Simulation summary

- Fe-Co-Pd-Ni compound Fe4CoPd2Ni [P4/mmm, no. 123]: MACE-MPA-0 (machine-learned potential) shear modulus (Hill average) 65.06 GPa, Young's modulus (Hill average) 171.8 GPa, elastic constant C11 264.2 GPa, elastic constant C12 62.03 GPa, elastic constant C13 135.2 GPa, elastic constant C33 251.1 GPa
- Rb2LiCdF6 [Fm-3m]: PET-MAD-S 1.6 (machine-learned potential) shear modulus (Hill average) 21.07 GPa, Young's modulus (Hill average) 54.46 GPa, elastic constant C11 62.62 GPa, elastic constant C12 34.36 GPa, elastic constant C44 27.53 GPa, Poisson's ratio (Hill average) 0.293
- sodium calcium yttrium fluoride (NaCaYF6) [P3, no. 143]: PET-MAD-S 1.6 (machine-learned potential) shear modulus (Hill average) 48.95 GPa, Young's modulus (Hill average) 123.9 GPa, elastic constant C11 145.6 GPa, elastic constant C12 52.80 GPa, elastic constant C13 59.55 GPa, elastic constant C33 158.8 GPa
- Hf3GeC2 [P63/mmc]: PET-MAD-S 1.6 (machine-learned potential) shear modulus (Hill average) 114.6 GPa, Young's modulus (Hill average) 282.4 GPa, elastic constant C11 312.7 GPa, elastic constant C12 93.29 GPa, elastic constant C13 123.0 GPa, elastic constant C33 276.2 GPa
- Pb3ZnSTe3 [R3m]: PET-OMat-S (machine-learned potential) shear modulus (Hill average) 4.02 GPa, Young's modulus (Hill average) 11.40 GPa, elastic constant C11 28.35 GPa, elastic constant C12 15.82 GPa, elastic constant C13 20.78 GPa, elastic constant C33 52.58 GPa
- B11 TiAg [P4/nmm]: PET-MAD-S 1.6 (machine-learned potential) shear modulus (Hill average) 37.78 GPa, Young's modulus (Hill average) 101.6 GPa, elastic constant C11 173.2 GPa, elastic constant C12 52.68 GPa, elastic constant C13 102.1 GPa, elastic constant C33 121.5 GPa
- BiAs3Te6 [P21/m, no. 11]: PET-MAD-S 1.6 (machine-learned potential) shear modulus (Hill average) 7.03 GPa, Young's modulus (Hill average) 17.91 GPa, Poisson's ratio (Hill average) 0.273, longitudinal speed of sound in a polycrystal 1.964 km/s, transverse speed of sound in a polycrystal 1.097 km/s, elastic Debye temperature 112.2 K
- titanium rhenium selenide (Ti4ReSe8) [C2/m, no. 12]: PET-OMat-S (machine-learned potential) shear modulus (Hill average) 40.86 GPa, Young's modulus (Hill average) 102.2 GPa, Poisson's ratio (Hill average) 0.251, longitudinal speed of sound in a polycrystal 4.417 km/s, transverse speed of sound in a polycrystal 2.548 km/s, elastic Debye temperature 307.8 K
- titanium aluminum gallium nitride (Ti6AlGa2N3) [C2/m, no. 12]: PET-MAD-S 1.6 (machine-learned potential) shear modulus (Hill average) 105.2 GPa, Young's modulus (Hill average) 253.1 GPa, Poisson's ratio (Hill average) 0.202, longitudinal speed of sound in a polycrystal 7.318 km/s, transverse speed of sound in a polycrystal 4.470 km/s, elastic Debye temperature 624.6 K
- gadolinium manganese iridium arsenide (Gd2MnIr4As3) [P-4m2, no. 115]: GGA-PBEsol shear modulus (Hill average) 69.56 GPa, Young's modulus (Hill average) 184.8 GPa, elastic constant C11 267.7 GPa, elastic constant C12 126.7 GPa, elastic constant C13 139.1 GPa, elastic constant C33 265.8 GPa
- Mn-Fe-Sn compound MnFeSn [Pnma, no. 62]: SevenNet-l3i5 (machine-learned potential) shear modulus (Hill average) 50.84 GPa, Young's modulus (Hill average) 135.1 GPa, Poisson's ratio (Hill average) 0.329, longitudinal speed of sound in a polycrystal 4.902 km/s, transverse speed of sound in a polycrystal 2.474 km/s, elastic Debye temperature 332.7 K
- Rb2ZnCl2Br2 [I4/mmm, no. 139]: GGA-PBEsol shear modulus (Hill average) 8.05 GPa, Young's modulus (Hill average) 21.27 GPa, elastic constant C11 36.30 GPa, elastic constant C12 11.82 GPa, elastic constant C13 11.88 GPa
- Sr3SnH2 [Cmcm]: GGA-PBEsol shear modulus (Hill average) 19.35 GPa, Young's modulus (Hill average) 47.77 GPa, Poisson's ratio (Hill average) 0.234, longitudinal speed of sound in a polycrystal 3.703 km/s, transverse speed of sound in a polycrystal 2.181 km/s, elastic Debye temperature 242.6 K
- Fe-Co-Pd-Ni compound FeCo3Pd4Ni6 [Pm, no. 6]: EAM (force field) shear modulus (Hill average) 55.78 GPa, Young's modulus (Hill average) 149.4 GPa, Poisson's ratio (Hill average) 0.340, longitudinal speed of sound in a polycrystal 4.864 km/s, transverse speed of sound in a polycrystal 2.397 km/s, elastic Debye temperature 346.7 K
- ScBiS3 [P-1], P-1 order with 75% unlike pairs: PET-OMat-S (machine-learned potential) shear modulus (Hill average) 19.28 GPa, Young's modulus (Hill average) 49.27 GPa, highest zone-centre vibration of the computed cell 314.1 cm⁻¹, energy relative to the P21/m order 39.80 meV/atom, Poisson's ratio (Hill average) 0.278, longitudinal speed of sound in a polycrystal 3.701 km/s
- Ru-Ir-Co-Ni compound Ru2IrCo3Ni2 [Pmmm, no. 47]: PET-OMat-S (machine-learned potential) shear modulus (Hill average) 115.5 GPa, Young's modulus (Hill average) 293.4 GPa, Poisson's ratio (Hill average) 0.270, longitudinal speed of sound in a polycrystal 5.574 km/s, transverse speed of sound in a polycrystal 3.128 km/s, elastic Debye temperature 451.3 K